Computed values

According to r2SCAN+SOC, W3AgRh8 in P1 (far pair) (remark: doubtful: the average over energy may be far from the value at the Fermi level itself, and can even change the other way) has a density of states within about 0.4 eV of the Fermi level of 0.671 states/eV per atom.
At the r2SCAN+SOC level, In substituting for Y in YSi2 in P6/mmm (1 in 8) shows a density of states within about 0.4 eV of the Fermi level of 0.492 states/eV per atom.
At the hybrid DFT (HSE06) level, tetragonal Nb5Ge2Sb in I4/mcm shows a density of states within about 0.4 eV of the Fermi level of 0.449 states/eV per atom.
At the DFT-LDA level, tetragonal CuAg7 in I4/mmm shows a density of states within about 0.4 eV of the Fermi level of 0.280 states/eV per atom.
At the rev-vdW-DF2 level, a neutral Ga vacancy (site 2 of 3) in YCu6Ga6 in C2/m (26-atom cell) shows a density of states within about 0.4 eV of the Fermi level of 0.332 states/eV per atom.
According to hybrid DFT (HSE06), monoclinic ordered Sn0.375Ge0.375Si0.25 in Pm has a density of states within about 0.4 eV of the Fermi level of 0.024 states/eV per atom.
According to hybrid DFT (HSE06), tetragonal In2Mg6Sr in P4/mmm has a density of states within about 0.4 eV of the Fermi level of 0.330 states/eV per atom.
According to DFT (PBEsol), fluorite-type PtAl2 in Fm-3m has a density of states within about 0.4 eV of the Fermi level of 0.394 states/eV per atom.
At the r2SCAN+rVV10 level, Fe substituting for Al (next to 8 Al, 1 Cu, 2 Ti and 1 W) in Ti2WCuAl8 in Amm2 (1 in 24) shows a density of states within about 0.4 eV of the Fermi level of 0.380 states/eV per atom, a spin polarisation near the Fermi level of -5.88 %, a net spin moment of the cell of 2.2 μB and a largest spin moment on one atom of 2.493 μB.
According to r2SCAN+rVV10, monoclinic SnPtNiLa2 in Pm has a density of states within about 0.4 eV of the Fermi level of 0.672 states/eV per atom.
At the DFT (PBEsol) level, a neutral Ti-on-Al antisite (site 1 of 3) in Sc4TiAl3 in P4/mmm (32-atom cell) shows a density of states within about 0.4 eV of the Fermi level of 0.942 states/eV per atom, a spin polarisation near the Fermi level of 8.74 %, a net spin moment of the cell of 11.08 μB and a largest spin moment on one atom of 1.676 μB.
At the mBEEF level, a neutral carbon vacancy (next to 6 Hf) in trigonal HfNbCSn in P-3m1 (32 atoms per supercell) shows a density of states within about 0.4 eV of the Fermi level of 0.445 states/eV per atom.
According to hybrid DFT (HSE06), monoclinic BiLa3Te2 in C2/m has a density of states within about 0.4 eV of the Fermi level of 0.458 states/eV per atom.
According to MVS, Hf6PtSn in Pm-3 has a density of states within about 0.4 eV of the Fermi level of 0.835 states/eV per atom.
According to MGGAC, TiPtSe3Te in Cm (remark: doubtful: the average over energy may be far from the value at the Fermi level itself, and can even change the other way) has a density of states within about 0.4 eV of the Fermi level of 0.167 states/eV per atom.
According to hybrid DFT (HSE06), orthorhombic Al6Zr5Hf in Ima2 (widely separated impurity pair) has a density of states within about 0.4 eV of the Fermi level of 0.518 states/eV per atom.
According to TPSS, a neutral Ta vacancy (site 2 of 3) in Ta3CrAl2C2 in P3m1 (32-atom cell) has a density of states within about 0.4 eV of the Fermi level of 0.462 states/eV per atom.
At the DFT (PBEsol) level, CaPd4In2 in I4/mcm shows a density of states within about 0.4 eV of the Fermi level of 0.437 states/eV per atom, an elastic constant C11 of 132.7 GPa, an elastic constant C12 of 93.40 GPa, an elastic constant C13 of 102.3 GPa, an elastic constant C33 of 165.4 GPa and an elastic constant C44 of 35.18 GPa.
According to hybrid DFT (HSE06), a germanium-for-silicon substitution (site 3 of 3) in orthorhombic Pd3PtCa2Si4 in C222 (1/12 substitution) has a density of states within about 0.4 eV of the Fermi level of 0.336 states/eV per atom.
According to WC, a lead-for-nickel substitution in epsilon-FeSi-type NiSi (Pb doping level: 25%) has a density of states within about 0.4 eV of the Fermi level of 0.508 states/eV per atom.
According to DFT (PBEsol), monoclinic Ni2FePt2Si2 in C2/m has a density of states within about 0.4 eV of the Fermi level of 0.755 states/eV per atom, a spin polarisation near the Fermi level of -33.42 %, a shear modulus (Hill average) of 70.02 GPa, a Young's modulus (Hill average) of 188.9 GPa, a highest zone-centre vibration of the computed cell of 371.8 cm⁻¹ and a largest spin moment on one atom of 1.880 μB.
According to optB86b-vdW, a neutral Ru vacancy in Ba3Ru2BiO9 in P-3m1 (30-atom cell) has a density of states within about 0.4 eV of the Fermi level of 0.569 states/eV per atom.
According to hybrid DFT (HSE06), monoclinic Mn8Co2PtFe in Pm (remark: doubtful: the cell isn't fully relaxed) has a density of states within about 0.4 eV of the Fermi level of 0.323 states/eV per atom, a spin polarisation near the Fermi level of -22.40 % and a largest spin moment on one atom of 4.229 μB.
According to DFT (PBEsol), tetragonal CuRh3 in I4/mmm has a density of states within about 0.4 eV of the Fermi level of 1.196 states/eV per atom.